Calculated properties

[r²SCAN] rhombohedral Sr2W2O3N3 (R-3m): density = 8.36 g/cm^3, energy relative to competing phases = -39 meV per atom, E_coh per atom = 6.19 eV per atom, DOS(E_F) = 0.14 per eV per atom
[r2SCAN+rVV10, averaged at 300 K] cubic Cs2AgAlI6 (Fm-3m): mean hole effective mass m_h* = 1.22 m₀
[r2SCAN+rVV10] trigonal Na2PbS2 (P-3m1): dimensionless Fröhlich parameter α (electrons) = 2.17, Fröhlich polaron binding energy for electrons = 53.0 meV, hole Fröhlich coupling constant α = 3.55, large-polaron binding energy E_p (holes) = 87.6 meV, mean longitudinal optical phonon energy ħω_LO = 23 meV, static dielectric constant ε_0 in the Fröhlich polaron model = 37.0
[GGA-PBE] hexagonal Mg6NiGa2 (P-62m): current spin polarization P (majority minus minority) = 0.0 %